Simulation summary

compound  system  method  result
Al(C2H5)(C5H7O2) on the Al-terminated Ni2Al3(10-11) surface  acac: acetylacetonate  rev-vdW-DF2  shortest Al(adsorbate)–Al(surface) bond length 2.74 angstrom; shortest adsorbate-to-substrate C–Al bond distance 2.14 angstrom; shortest adsorbate-to-substrate O–Al bond distance 1.87 angstrom; d(Al–C) in the adsorbate 1.97 angstrom; d_max(C-C) within the adsorbate 1.54 angstrom; r_max(Al–O), adsorbate-internal bonds 1.92 angstrom
Al(N(CH3)2)2Cl adsorbed on the Al-terminated NiAl(100) surface  -  rev-vdW-DF2  shortest Al(adsorbate)–Al(surface) bond length 2.52 angstrom; shortest adsorbate-to-substrate N–Al bond distance 2.02 angstrom; d(Al–N) in the adsorbate 2.01 angstrom; r_max(C–N), adsorbate-internal bonds 1.49 angstrom; d(Al–Cl) in the adsorbate 2.17 angstrom